Computed values

According to r2SCAN, the Ti5N2 (510) surface in C2/c, monoclinic has a surface energy γ of 2.28 J/m². According to r2SCAN+rVV10, the (001) surface of LiTiO2 in I41/amd has a surface energy γ of 1.21 J/m². According to r2SCAN, the (411) surface of Nb5GaSb2 in I4/mcm has a surface energy γ of 1.80 J/m². At the r2SCAN level, the (110) surface of rock-salt PbTe in Fm-3m shows a surface energy γ of 0.28 J/m². At the r2SCAN+rVV10 level, the ordered Cd0.75Zn0.25S (110) surface in P-43m, cubic shows a surface energy γ of 0.60 J/m². At the r2SCAN+rVV10 level, the (100) surface of BiNiTe in P213 (no spin) shows a surface energy γ of 0.66 J/m². At the r2SCAN+rVV10 level, the In5Bi2Te (101) surface in I4/mcm, tetragonal shows a surface energy γ of 0.41 J/m². At the r2SCAN+rVV10 level, the Hf2Zn (100) surface in I4/mmm, tetragonal shows a surface energy γ of 2.35 J/m². At the r2SCAN level, the ordered Hf0.125Zr0.875 (121) surface in Immm, orthorhombic shows a surface energy γ of 1.75 J/m². According to r2SCAN, the CdGaAsS (01-15) surface in R3m, rhombohedral (remark: may be polar) has a surface energy γ of 0.79 J/m². According to r2SCAN, the LaAu3Si2 (001) surface in C2/m, monoclinic has a surface energy γ of 0.87 J/m². According to r2SCAN, the Tl3TaS4 (110) surface in I-43m, cubic (remark: may be polar) has a surface energy γ of 0.56 J/m². At the r2SCAN+rVV10 level, the Mg4CoNi2C5 (011) surface in P-1, triclinic (remark: may be polar) shows a surface energy γ of 1.25 J/m². At the r2SCAN level, the tetragonal double perovskite Sr2ZnWO6 (101) surface (remark: may be polar) shows a surface energy γ of 1.71 J/m². According to r2SCAN, the GaMo4Se8 (511) surface in F-43m, cubic has a surface energy γ of 0.53 J/m². At the r2SCAN+rVV10 level, the (0001) surface of MgGa2S4 in P-3m1 shows a surface energy γ of 0.13 J/m². At the r2SCAN level, the BiZr2O2 (103) surface in I4/mmm, tetragonal shows a surface energy γ of 0.94 J/m². At the r2SCAN+rVV10 level, the Ba3ZnTa2O9 (0001) surface in P-3m1, trigonal shows a surface energy γ of 1.23 J/m². At the r2SCAN level, the Th2Ge (310) surface in I4/mcm, tetragonal shows a surface energy γ of 1.50 J/m². At the r2SCAN level, the ordered Mg1.5Zn0.5Au (131) surface in Cmmm, orthorhombic shows a surface energy γ of 0.86 J/m². According to r2SCAN, the ZrNiIr (103) surface in Imma, orthorhombic (nonmagnetic calculation) has a surface energy γ of 2.35 J/m². At the r2SCAN level, the La2RuRh4B4 (111) surface in Fmmm, orthorhombic shows a surface energy γ of 1.94 J/m². According to r2SCAN, the Ti5Si2C3 MAX phase (01-15) surface has a surface energy γ of 2.25 J/m². At the r2SCAN level, the Ag6ZnIn2 (001) surface in Cmcm, orthorhombic shows a surface energy γ of 0.74 J/m².